According to CHGNet 0.3.0 (machine-learned potential), ReTe2 (space group Pa-3) (-0.8% biaxial strain in the (110) plane) has an energy relative to the unstrained cell of 1.300 meV/atom and a mean in-plane stress, positive in tension of -1.101 GPa.
At the rigid-ion Morse (force field) level, MnCa<sub>3</sub>O<sub>4</sub> (space group C2/m) (biaxially strained by +0.5% in the (010) plane) shows an energy relative to the unstrained cell of 0.432 meV/atom and a mean in-plane stress, positive in tension of 1.075 GPa.